1. Na5Mn2GaF12 (space group P-1): r²SCAN+U (remark: without LO-TO splitting) highest zone-center phonon 532 cm⁻¹
2. Pb3Te2Se (space group P-3m1), temperature: 900, bands: hse06, carriers: electrons, doping: 19: strained cells' levels (r²SCAN, without spin-orbit coupling) electrons' deformation potential 3.3 eV
3. CoAl(BO3)2(01-18) surface (space group R32), ISPIN = 1: r2SCAN ionization energy 7.05 eV
4. LaC2 (space group Immm): rev-vdW-DF2 formation energy -0.28 eV per atom; vs experiment: LaC2 (I4/mmm): formation enthalpy = -17 kcal/mol (298 K)
5. NaSiB3 (space group R-3m): DD-r²SCANH excess of the least direct gap over the band gap by DD-r2SCANH 0.16 eV
6. rhombohedral Sb2Te3: r²SCAN+rVV10 formation energy -0.13 eV per atom; vs experiment: formation enthalpy = -56.5 kJ/mol (rhombohedral, 298 K)
7. Ba2Sn(111) surface (space group Fm-3m): r2SCAN ionization energy 2.18 eV
8. LiCu2VO4 (space group I-42m), temperature: 600, bands: hse06, carriers: holes, doping: 19: strained cells' stresses (r²SCAN+U) longitudinal modulus, as AMSET was given it 134 GPa
9. FeCoGe2 (space group P2_1): r2SCAN formation energy 0.04 eV per atom
10. O3-type NaFeO2: r²SCAN+U bulk modulus 128 GPa
11. TiVSi4 (space group F222): r2SCAN ratio of the second-greatest to the greatest of the three principal plasma energies 0.95, share of sunlight that a flat surface absorbs 49 %, transmittance of daylight through a film 10 nm thick 20 %, plasmonic quality −ε1/ε2 at 250 nm 0.00, reflectance at 250 nm 54 %, contrast of the reflectance between polarisations at 250 nm 1 points
12. In4S3 (space group Pnnm): r2SCAN volume 26.1 Å³ per atom
13. LiGdTi2O6 (space group Cmc2_1): r²SCAN, with HSE06's ε∞ highest vibration at Γ, with the longitudinal shift 897 cm⁻¹
14. KBiO2 (space group C2/c): r2SCAN bulk modulus 33 GPa
15. BaZrS3(10-10) surface (space group P6_3/mmc): r²SCAN+U ionization energy 5.25 eV
16. Ag2AsS3 (space group Cm): r2SCAN shear modulus 14 GPa, Young's modulus 39 GPa
17. Ge4Te3S (space group R-3m), temperature: 600, bands: hse06, carriers: holes, doping: 19: strained cells' levels (r²SCAN, without spin-orbit coupling) holes' deformation potential 3.0 eV
18. Mg19BeSe20 (space group P3m1): HSE06 calculated least direct gap 1.41 eV
19. Ba3Al6Si2O16(021) surface (space group C2): r2SCAN surface energy 1.38 J/m²
20. Y4GaSe3 (space group I4/mmm), spin-orbit: if heavy: r2SCAN phonon-limited resistivity at 300 K along the best direction 37.96 μΩ cm, ratio of the highest to the lowest resistivity by direction 1.92, phonon-limited resistivity at 77 K by Ziman's formula in r2SCAN, with any correction for spin-orbit coupling 7.22 μΩ cm, rise of the phonon-limited resistivity with temperature at 300 K in r2SCAN, with any correction for spin-orbit coupling 0.359 % per K, Drude lifetime of the electrons at 300 K in r2SCAN, with any correction for spin-orbit coupling 12.9 fs, plasma energy in r2SCAN, with any correction for spin-orbit coupling 2.89 eV
21. 2H-CuAlO2: r2SCAN mean linear thermal expansion at 300 K in the full quasi-harmonic approximation by r2SCAN 6.5 10⁻⁶/K, share of the positive part of the expansion at 300 K that modes with a negative Grüneisen parameter cancel, by r2SCAN 2 %, lowest thermal expansion in any direction at 300 K by r2SCAN 2.1 10⁻⁶/K, highest thermal expansion in any direction at 300 K by r2SCAN 8.5 10⁻⁶/K; vs experiment: CuAlO2 (delafossite, R-3m): linear thermal expansion coefficient = 11 10⁻⁶/K (along a)
22. Sc2IrPt (space group P4/mmm): r2SCAN bulk modulus 165 GPa
23. Bi2FeGaO6 (space group Pc): r²SCAN+U bulk modulus 109 GPa
24. Ba4SrFeSb2O12 (space group I4/mmm): r²SCAN+U largest atomic moment 3.82 μB, magnetisation 0.23 T
25. CsKTi4V6O24 (space group R-3): r²SCAN+U density 3.22 g/cm³, energy above competing phases 2 meV/atom
26. Nb2O3F3 (space group I2_13): PBEsol calculated band gap 0.00 eV
27. Cu6ZnGe2 (space group P-62m): r2SCAN calculated band gap 0.00 eV
28. In3S2 (space group C2/m), temperature: 900, bands: hse06: Boltzmann transport with scattering in proportion to the density of states (r²SCAN's bands fitted to HSE06's, with spin-orbit coupling) Seebeck coefficient without doping at 900 K, with scattering in proportion to the density of states -213 μV/K
29. TlFeF4 (space group P2_1/m): r²SCAN+U volume 16.1 Å³ per atom
30. MgAl3NOF12 (space group R3m): BSE on r²SCAN linear dichroism of the N K edge 26.24 Mb, depth of the N K edge's first peak under the conduction band by the Bethe-Salpeter equation 9.5 eV
31. SnGeB6 (space group Imma): r²SCAN with the gap of HSE06, with independent particles highest principal refractive index at 1550 nm 3.67
32. Al5Ge3 (space group Cmcm): a learned potential, harmonic, on a structure that the potential relaxed and DFT didn't lowest optical phonon at Γ (negative if imaginary) by a learned potential 37 cm⁻¹, highest phonon at Γ without the LO shift by a learned potential 333 cm⁻¹, lowest phonon among the waves that double the cell (negative if imaginary) by a learned potential 16 cm⁻¹, most imaginary phonon (negative, or 0 if there is none) by a learned potential 0 cm⁻¹, top of the phonon spectrum by a learned potential 336 cm⁻¹, mean phonon frequency by a learned potential 194 cm⁻¹